DFT results

wurtzite GaP in P63mc
functional: DFT-PBEsol
lowest optical phonon frequency at Γ (imaginary shown as negative): 73.40 cm⁻¹